Computed values

1. GaGe2SbTe5 in P3m1, #156, Sb_Te^× center (next to 3 Ga), 36-atom supercell, elemental reference states: DFT-LDA (remark: doubtful: it includes the strain energy of another functional's geometry) formation energy 0.7 eV
2. MgO in F-43m, (110) surface, 6.4 Å film: r2SCAN+rVV10 (remark: doubtful: it includes the strain energy of another functional's geometry) surface energy 1.7 J/m²; vs observed: MgO (Fm-3m): surface energy 1.2 J/m² (experimental)
3. CuSe in P4/nmm, sheet, 4 layers: PBE+D3 work function 5.3 eV
4. CNNbTi in P3m1, #156, vanadium at the titanium position, 1 of 9 replaced: DFT (PBE) density of states within about 0.4 eV of the Fermi level 0.332 states/eV per atom
5. Ge, (110) face, slab thickness 12.1 Å, H-passivated: BLYP electron affinity 3.5 eV
6. Ag8OS3 in F-43m, #216: HSEsol (remark: doubtful: it includes the strain energy of another functional's geometry) energy of mixing from Ag2O and Ag2S in the Pn-3m structure 30.54 meV/atom
7. RuNiSi4 in P4/mmm, (101) surface, 9.6 Å film: DFT (PBE) density of states within about 0.2 eV of the Fermi level 0.539 states/eV per atom
8. HfSn2, (0001) film, around 13 Å in thickness: vdW-DF-C09 work function 3.9 eV